GaAlNP (space group P3m1)
functional: DFT-LDA
calculated energy gap: 0.0 eV